Simulation summary

We ran r2SCAN+rVV10//rev-vdW-DF2 on NH2NH on N(CH3)2-precovered Mo(321) (3.6 N(CH3)2/nm²) (surface cell area 1.11 nm²) (remark: the same calculation in rev-vdW-DF2 missed its lab check on clean surfaces) and found that its E_f (vs. NH3(g), H2(g)) is 0.08 eV and its change in adsorbate binding energy from the clean surface (positive = weakened, negative = strengthened) is 0.43 eV.